DFT results

r²SCAN gives a Ga-for-Sn substitution (Ga_Sn) in PbSnS2 (R-3m, #166) (1 in 8) a substitutional energy of 0.42 eV.
HSE06 predicts that a Si-for-C substitution (Si_C) in cubic TaC (1 in 27) has a substitutional energy of 4.00 eV.
r²SCAN+rVV10 predicts that a Cd-for-Tl substitution (Cd_Tl) in Tl2TeCl2Br4 (C2/m, #12) (1 in 8) has a substitutional energy of 1.61 eV.
AM05 gives a W-for-Ti substitution (W_Ti) (8-fold site) in Ti5Ge3 (P63/mcm, #193) (1 in 20) (remark: doubtful: it includes the strain energy of another functional's geometry) a substitutional energy of 1.09 eV.
r²SCAN gives Cd at a substitutional site (Cd_Mo) in Mo (1 in 32) (remark: doubtful) a substitutional energy of 1.55 eV.
BLYP predicts that Lu substituting for Ir in IrO2 (P42/mnm) (1 in 8) has a substitutional energy of -6.06 eV.
PBEsol gives Li substituting for As (4-fold site) in Cd2GeAs4 (Pnma) (1 in 16) a substitutional energy of 0.31 eV.
PET-OMat-S+D3(BJ) (machine-learned potential) gives In substituting for Cd (site 2 of 3) in Cd3Zn3Se5Te (Cm) (1 in 9) a substitutional energy of 0.42 eV.
HSE06 predicts that a Cl-for-Te substitution (Cl_Te) in Cu2AlTeSe2 (Cm, #8) (1 in 6) (remark: doubtful: it includes the strain energy of another functional's geometry) has a substitutional energy of -1.47 eV.
MACE-MPA-0 (machine-learned potential) predicts that a Pt-for-Ta substitution (Pt_Ta) in TaCr2 (Fd-3m, #227) (1 in 8) has a substitutional energy of -0.13 eV.
LDA gives a La-for-Mo substitution (La_Mo) in rocksaline MgMoN2 (1 in 8) (remark: doubtful: it includes the strain energy of another functional's geometry) a substitutional energy of 6.04 eV.
SevenNet-l3i5 (machine-learned potential) predicts that a Li-for-Hf substitution (Li_Hf) in AlB2-type HfB2 (1 in 8) has a substitutional energy of 2.28 eV.
r²SCAN-L predicts that an Au-for-Cu substitution (Au_Cu) in SrCuGe (P4/nmm, #129) (1 in 8) (remark: doubtful: it includes the strain energy of another functional's geometry) has a substitutional energy of -0.24 eV.
PBEsol predicts that a Nb-for-S substitution (Nb_S) (site 1 of 2) in Bi2S3O12 (C2/c, #15) (1 in 6) has a substitutional energy of -1.33 eV.
PBEsol predicts that an In-for-Al substitution (In_Al) in Cr3Si-type Mo3Al (1 in 8) has a substitutional energy of 1.59 eV.
PBEsol gives a Zn-for-Ge substitution (Zn_Ge) in Sr2Pt3Al4Ge (P-4m2, #115) (1 in 4) (remark: doubtful) a substitutional energy of 0.24 eV.
PBEsol gives Au substituting for Cd (site 1 of 3) in Cd3ZnSSe3 (Pm) (1 in 12) a substitutional energy of 2.00 eV.
AM05 predicts that a Nb-for-W substitution (Nb_W) in TaWMo3 (I4mm, #107) (1 in 5) (remark: doubtful: it includes the strain energy of another functional's geometry) has a substitutional energy of -0.25 eV.
PBEsol gives Bi substituting for Ge in GeCr2VSe6 (R3) (1 in 4) a substitutional energy of 0.31 eV.
r²SCAN gives B substituting for O (6-fold site) in BaNb4O6 (P4/mmm) (1 in 24) a substitutional energy of 7.06 eV.
HSE06 predicts that a Te-for-Br substitution (Te_Br) (site 1 of 2) in Na2AgSbBr6 (R3, #146) (1 in 24) (remark: doubtful: it includes the strain energy of another functional's geometry) has a substitutional energy of 2.09 eV.
r²SCAN+D3(BJ)-ATM gives a Ca-for-Sr substitution (Ca_Sr) (next to 4 In and 3 Sn) in Sr2InSn (P21/m, #11) (1 in 16) (remark: doubtful: it includes the strain energy of another functional's geometry) a substitutional energy of 0.12 eV.
r²SCAN+rVV10 gives a Cl-for-B substitution (Cl_B) in CrB-type NbB (1 in 14) a substitutional energy of 5.18 eV.
r²SCAN gives As substituting for Si (next to 8 Mo and 2 P) in Mo10Si5P (I422) (1 in 15) a substitutional energy of 1.60 eV.
r²SCAN predicts that In substituting for Ag in Ag2O3 (Fdd2) (1 in 12) has a substitutional energy of -3.87 eV.
r²SCAN gives a Sn-for-Si substitution (Sn_Si) in SrPt3Si2 (P6/mmm, #191) (1 in 12) a substitutional energy of 0.66 eV.
PBEsol predicts that Ru substituting for Ir in Ba2Ir3O9 (I23) (1 in 6) has a substitutional energy of -0.66 eV.
LDA gives an In-for-Pb substitution (In_Pb) in Ca5Pb3 (P63/mcm, #193) (1 in 12) (remark: doubtful) a substitutional energy of 0.51 eV.
MACE-MPA-0+D3(BJ) (machine-learned potential) gives a Sb-for-Ta substitution (Sb_Ta) (site 1 of 2) in SrTa4O11 (P6322, #182) (1 in 8) a substitutional energy of 5.07 eV.
r²SCAN gives a Cd-for-Ga substitution (Cd_Ga) (site 1 of 3) in Y2AuZn3Ga4 (C222, #21) (1 in 12) a substitutional energy of 0.41 eV.
WC gives a Sn-for-Sb substitution (Sn_Sb) (next to 1 Au, 2 Pt and 1 Sb) in Pt3AuSb8 (R-3, #148) (1 in 16) (remark: doubtful: it includes the strain energy of another functional's geometry) a substitutional energy of -0.13 eV.
HSE06 gives a N-for-O substitution (N_O) (next to 1 P) in serrabrancaite (H2MnPO5) (1 in 20) (remark: not the ground state) a substitutional energy of 5.43 eV.